r²SCAN predicts that monoclinic Br3ClHgRb2 (Cm) has a density ρ of 4.314 g/cc, an average distance from each atom to its closest neighbor of 2.913 angstrom, an angle β between the conventional lattice vectors a and c of 119.6 ° and an average Rb-site bond length (7 nearest neighbors) of 3.483 angstrom. PBEsol predicts that Mn3NiAs (P-4m2) (remark: doubtful) has a density ρ of 6.143 g/cc, an average distance from each atom to its closest neighbor of 2.354 angstrom, a lattice parameter along the a axis of 3.826 angstrom, a c-axis length of 5.511 angstrom and an average Ni-site bond length (8 nearest neighbors) of 2.539 angstrom. rVV10 gives triclinic HSbSe (P-1) a density ρ of 4.814 g/cc, an average distance from each atom to its closest neighbor of 2.124 angstrom, a lattice parameter along the a axis of 3.814 angstrom, a lattice constant b of 5.501 angstrom, a c-axis length of 7.024 angstrom and a mean radius of the first coordination shell around the antimony site of 2.919 angstrom. r²SCAN gives MoWAu10 (C2/m) a density ρ of 17.80 g/cc, an average distance from each atom to its closest neighbor of 2.811 angstrom, a lattice parameter along the a axis of 8.661 angstrom, a lattice constant b of 8.140 angstrom, a c-axis length of 6.333 angstrom and an angle β between the conventional lattice vectors a and c of 109.9 °. r2SCAN+D3(BJ) gives rhombohedral CY5 (R-3m) a density ρ of 4.535 g/cc, an average distance from each atom to its closest neighbor of 3.015 angstrom, a lattice parameter along the a axis of 3.581 angstrom, a c-axis length of 45.15 angstrom and a mean radius of the first coordination shell around the yttrium site of 3.389 angstrom. PBEsol gives orthorhombic Ag4Ni (Fmmm) a density ρ of 10.61 g/cc, an average distance from each atom to its closest neighbor of 2.710 angstrom and an average distance d_avg from Ni to the 12 nearest atoms of 2.696 angstrom. r2SCAN+D3(BJ) predicts that trigonal SnO2 (tin(IV) oxide) (P-3m1) has a density ρ of 6.267 g/cc, an average distance from each atom to its closest neighbor of 2.089 angstrom, a lattice parameter along the a axis of 3.187 angstrom and an average Sn-site bond length (6 nearest neighbors) of 2.089 angstrom. Experiment gives SnO2 (rutile, P42/mnm) a density of 6.85 g/cm³. r²SCAN gives tetragonal CuInSn2 (P4/mmm) a density ρ of 7.583 g/cc, an average distance from each atom to its closest neighbor of 3.165 angstrom, a lattice parameter along the a axis of 4.476 angstrom, a c-axis length of 4.545 angstrom and an average Sn-site bond length (12 nearest neighbors) of 3.181 angstrom. r²SCAN gives rhombohedral ordered Ga0.25Sc0.75N (R-3m) a density ρ of 4.941 g/cc, an average distance from each atom to its closest neighbor of 2.211 angstrom, a lattice parameter along the a axis of 3.155 angstrom, a c-axis length of 30.48 angstrom and an average Sc-site bond length (6 nearest neighbors) of 2.238 angstrom. HSE06 gives monoclinic PbS3TeZn3 (Pm) a density ρ of 5.273 g/cc, an average distance from each atom to its closest neighbor of 2.438 angstrom, a lattice parameter along the a axis of 5.978 angstrom, a lattice constant b of 4.089 angstrom, a c-axis length of 8.143 angstrom and an angle β between the conventional lattice vectors a and c of 97.13 °. PBEsol predicts that hexagonal Al5Mg (P-62m) has a density ρ of 2.569 g/cc, an average distance from each atom to its closest neighbor of 2.871 angstrom, a lattice parameter along the a axis of 5.007 angstrom, a c-axis length of 4.739 angstrom and an average Al-site bond length (12 nearest neighbors) of 2.892 angstrom. r²SCAN predicts that orthorhombic AgS4ScZr (Imma) has a density ρ of 3.997 g/cc, an average distance from each atom to its closest neighbor of 2.523 angstrom, a lattice parameter along the a axis of 7.588 angstrom, a lattice constant b of 7.593 angstrom, a c-axis length of 10.74 angstrom and an average Zr-site bond length (6 nearest neighbors) of 2.577 angstrom. r²SCAN predicts that orthorhombic ordered Pd3In1.5Ga0.5Hf (Cmmm) has a density ρ of 11.28 g/cc, an average distance from each atom to its closest neighbor of 2.750 angstrom, a lattice parameter along the a axis of 4.646 angstrom, a lattice constant b of 13.70 angstrom, a c-axis length of 6.522 angstrom and an average distance d_avg from Hf to the 8 nearest atoms of 2.757 angstrom. r2SCAN+rVV10 predicts that rhombohedral Mo2PdSe3Te3 (R3) has a density ρ of 6.878 g/cc, an average distance from each atom to its closest neighbor of 2.581 angstrom, a lattice parameter along the a axis of 6.434 angstrom, a c-axis length of 18.55 angstrom and an average Mo-site bond length (6 nearest neighbors) of 2.677 angstrom. r²SCAN predicts that rhombohedral HfLi2O6W (R-3) has a density ρ of 7.307 g/cc, an average distance from each atom to its closest neighbor of 1.945 angstrom, a lattice parameter along the a axis of 5.129 angstrom, a c-axis length of 14.13 angstrom and an average Li-site bond length (3 nearest neighbors) of 1.977 angstrom. r²SCAN predicts that CaZn4 (I4/mmm) has a density ρ of 5.420 g/cc, an average distance from each atom to its closest neighbor of 2.641 angstrom, a lattice parameter along the a axis of 4.118 angstrom, a c-axis length of 10.90 angstrom and a mean radius of the first coordination shell around the zinc site of 2.532 angstrom. r²SCAN predicts that rhombohedral Ca2CuRh3 (R-3m) has a density ρ of 7.267 g/cc, an average distance from each atom to its closest neighbor of 2.749 angstrom, a lattice parameter along the a axis of 5.334 angstrom, a c-axis length of 12.59 angstrom and an average Cu-site bond length (6 nearest neighbors) of 2.602 angstrom. r2SCAN+D3(BJ) predicts that orthorhombic SSeSi (Cmmm) has a density ρ of 3.122 g/cc, an average distance from each atom to its closest neighbor of 2.182 angstrom, a lattice parameter along the a axis of 8.519 angstrom, a lattice constant b of 9.919 angstrom, a c-axis length of 3.503 angstrom and a shortest Si nearest-neighbor distance of 2.128 angstrom. In experiments on SSeSi (phase not stated), the density is 2.63 g/cm³ (orthorhombic, shock-synthesised). r²SCAN predicts that tetragonal AgCaCuSi2 (I-4m2) has a density ρ of 5.057 g/cc, an average distance from each atom to its closest neighbor of 2.556 angstrom, a lattice parameter along the a axis of 4.146 angstrom, a c-axis length of 10.23 angstrom and an average Cu-site bond length (4 nearest neighbors) of 2.502 angstrom. PBEsol gives monoclinic Au4RhSc (C2/m) a density ρ of 15.64 g/cc, an average distance from each atom to its closest neighbor of 2.785 angstrom, a lattice parameter along the a axis of 5.028 angstrom, a lattice constant b of 8.590 angstrom, a c-axis length of 4.975 angstrom and an angle β between the conventional lattice vectors a and c of 112.3 °. r²SCAN predicts that tetragonal AuCuY (I4mm) has a density ρ of 10.03 g/cc, an average distance from each atom to its closest neighbor of 2.905 angstrom, a lattice parameter along the a axis of 3.619 angstrom, a c-axis length of 8.834 angstrom and an average Au-site bond length (14 nearest neighbors) of 3.139 angstrom. r²SCAN gives trigonal ordered CdS0.5Se0.25Te0.25 (P3m1) a density ρ of 5.240 g/cc, an average distance from each atom to its closest neighbor of 2.606 angstrom, a lattice parameter along the a axis of 4.320 angstrom, a c-axis length of 14.12 angstrom and an average Cd-site bond length (4 nearest neighbors) of 2.651 angstrom. r²SCAN predicts that tetragonal N3Nb2Ta (P4/mmm) has a density ρ of 8.898 g/cc, an average distance from each atom to its closest neighbor of 2.098 angstrom, an average distance d_avg from Nb to the 4 nearest atoms of 2.132 angstrom and an average distance d_avg from Ta to the 4 nearest atoms of 2.098 angstrom. r²SCAN gives BeCd3S4 (P-43m) a density ρ of 4.450 g/cc, an average distance from each atom to its closest neighbor of 2.298 angstrom, a lattice parameter along the a axis of 5.615 angstrom and an average Cd-site bond length (4 nearest neighbors) of 2.537 angstrom.